Calculated properties

- C12H12N2O2 (C2/c): r²SCAN with spin–orbit coupling valence spin splitting 0.00 meV, valence spin splitting coefficient α 0.00 eV Å, conduction spin splitting 0.00 meV, conduction spin splitting coefficient α 0.00 eV Å
- GaGeS (R-3m, No. 166): r²SCAN+rVV10 shifted to the HSE06 gap refractive index at 589 nm (across c) 3.13, refractive index at 589 nm (along c) 3.22
- CaGa2Pt3 (P6/mmm, No. 191): r2SCAN meta-GGA plasma frequency 5.67 eV, rms Fermi velocity 10.1 ×10⁵ m/s, resistivity times mean free path 16.7 ×10⁻¹⁶ Ω m², lowest plasma frequency 3.28 eV, highest plasma frequency 8.66 eV, resistivity times mean free path along best axis 7.74 ×10⁻¹⁶ Ω m²
- Ba2Cu3Ge4Zn (P-4m2, No. 115): r2SCAN meta-GGA states at the Fermi level per eV per atom of its element (Ba 5d) 0.39, states at the Fermi level per eV per atom of its element (Cu 3d) 0.17, states at the Fermi level per eV per atom of its element (Zn 3d) 0.017, states at the Fermi level per eV per atom of its element (Ge 4s) 0.041, states at the Fermi level per eV per atom of its element (Ge 4p) 0.57